Calculated properties

Within r2SCAN, an extra K atom in amorphous TeO2 (charge +1, Fermi level at mid-gap, mean over cells' lowest sites) (remark: not checked against measurements; a learned potential made the glass) is found to have a heat of solution relative to bulk K of -2.33 eV and an E_sol (ref. free K atom) of -3.18 eV.
A Ti_i center in Pd2Si (space group #189) was studied in PBEsol on r2SCAN geometries (remark: not checked against measurements), where its heat of solution of Ti from bulk titanium equals 0.22 eV.
Within r2SCAN, a Be_i center in V2N (space group #162) (remark: not checked against measurements) is found to have a heat of solution of Be from bulk beryllium of 2.68 eV.
Ru on Ir's site in IrAl (space group Pm-3m) was studied in optB86b-vdW on r2SCAN geometries (remark: not checked against measurements), where its defect formation energy of dissolved Ru, chemical potentials fixed by bulk Ru and bulk Ir equals -0.25 eV.
Within r2SCAN, Mg on Ti's site in TiB2 (space group P6/mmm) (remark: not checked against measurements; may not be converged with the cell's size) is found to have a defect formation energy of dissolved Mg, chemical potentials fixed by bulk Mg and bulk Ti of 3.10 eV.
Be on Al's site in RuAl (space group Pm-3m) was studied in r2SCAN (remark: not checked against measurements), where its defect formation energy of dissolved Be, chemical potentials fixed by bulk Be and bulk Al equals 1.52 eV.
an extra W atom in amorphous Zr2Al2O7 (charge +2, Fermi level at mid-gap, mean over cells' lowest sites) was studied in r2SCAN+rVV10 on r2SCAN geometries (remark: not checked against measurements; a learned potential made the glass), where its heat of solution relative to bulk W equals 2.37 eV and its E_sol (ref. free W atom) equals -5.98 eV.
The bound B–vacancy pair, with the vacancy on the Ti site, in AlTi2N (space group #194) (B next to 4 Al and 5 Ti, one Al atom moved from its own site to a site of Ti, including the vacancy's formation, B taken from α-rhombohedral B, removed Ti referred to the pure element) was studied in r2SCAN+rVV10 on rescaled r2SCAN geometries (remark: not checked against measurements), where its heat of solution without zero-point correction equals 4.22 eV.